crystal  system  functional  remark  switching barrier [meV per formula unit]  energy of the reversed state relative to the start, with the dopants left in place [meV per formula unit]  spontaneous polarization (half the charge switched along c) [μC/cm²]
cation-codoped polar orthorhombic HfO₂ containing Y (6.25% of cation sites) and V (6.25% of cation sites)  cell relaxed to zero stress, single Hf₂₈Y₂V₂O₆₄ SQS, all units switched together through Pbcm, oxygen penetrating the cation planes  PBEsol  not checked against measurements  135.8  6.8  73.4